Compound	Space group	Functional	Remark	Formation enthalpy [eV/atom]	lab value
ordered W0.5Mo0.5O3	P4cc, No. 103	r2SCAN	-	-2.20	-
ordered W0.5Mo0.5S2	P-6m2, No. 187	LDA	-	-1.08	-
ZrZn2Ga	P4/mmm	revPBE	-	-0.42	-
rutile iridium(IV) oxide	-	vdW-DF2	-	-1.13	formation enthalpy = -250 kJ/mol, or -0.86 eV/atom
MgTl2C2	P-3m1, No. 164	r2SCAN	doubtful: it includes the strain energy of another functional's geometry	1.23	-
NiAs-type magnesium selenide	-	PBE	-	-1.23	MgSe (phase not stated): formation enthalpy = -65.2 kcal/mol (298 K)
ordered Sn0.2Ge0.8S0.2Se0.8	C2/m, No. 12	PET-OMat-S (machine-learned potential)	-	-0.24	-
HgCd2Te3	P3m1, No. 156	PBE+D3(BJ)	doubtful: it includes the strain energy of another functional's geometry	-0.27	-
LaNi2SnSi	I4mm	PBE	-	-0.64	-
CsCl-type caesium bromide	Pm-3m, No. 221	LDA	-	-2.06	formation enthalpy = -405.4 kJ/mol (cubic, 298 K)
PbHfSb2S2	P4mm, No. 99	PBEsol	doubtful: it includes the strain energy of another functional's geometry	-0.54	-
Ca2ZnBi2	Ibam, No. 72	PBE+D3	-	-0.65	-